Calculated properties

formula	space group	theory	result
monoclinic Y2ScCrS6	P21/c, #14	DFT (r2SCAN)	electrons per atom (filled shells, Y 4d) 1.7; electrons per atom (filled shells, Sc 3d) 1.6; electrons per atom (filled shells, Cr 3d) 4.7; band centre from the valence band top (filled shells, Cr 3d) -2.18 eV; electrons per atom (filled shells, S 3p) 4.8; band centre from the valence band top (filled shells, S 3p) -2.44 eV
LiPuOSe	P4/nmm	DFT (r2SCAN)	mean electron mass 3.80 electron masses
Mg8Ga2Sn	C2/m	DFT (r2SCAN)	absorption of a small sphere in water (400 to 700 nm) 7.6 μm²/μm³; absorption of a small sphere in water (700 to 1350 nm) 2.9 μm²/μm³
La3ZnN	P4/mbm	r²SCAN+rVV10	absorption of a small sphere in water (400 to 700 nm) 27 μm²/μm³; absorption of a small sphere in water (700 to 1350 nm) 6.6 μm²/μm³